Formula	Space group	System	experiment	Theory	Calculated electronic band gap [eV]
Te	#19	(010) face, film 17.0 angstroms in thickness	bulk Te (hexagonal, P3121): band gap 0.34 eV	HSE06	0.66